DFT results

Compound	System	Method	Peak pull-back force F_max(F) [eV/Å]	Upward displacement of the F atom at maximum force [angstrom]	Polar ejection angle θ as the F clears the surface [degrees]	Lateral KE of the ejected F as it comes clear [eV]	Ek(slab) when the F gets clear of the surface [eV]	Displacement of the most displaced slab atom as the fluorine atom clears the surface [angstrom]
Si(100)-(2×1), with one H on each dimer atom, then modified (added HF: 1.7 per nm²)	recoil ejection of F from the surface, kick along the outward normal to the F atom, which has 1 F-Si bond to the surface and lies 0.13 Å below the highest atom, 1.18 nm² cell at 0 K, one trajectory after a recoil of 7.781 eV	r2SCAN molecular dynamics	3.79	0.62	26	0.21	0.51	0.68
initially bare α-quartz SiO2(0001), closed by siloxane bridges, then modified (added HF: 0.7 per nm²)	recoil ejection of F from the surface, outermost F atom with 1 F-Si bond to the surface, 8.162 eV recoil along the outward surface normal, 1.44 nm² cell, 0 K, single trajectory	r2SCAN molecular dynamics	5.28	0.45	16	0.05	0.35	0.58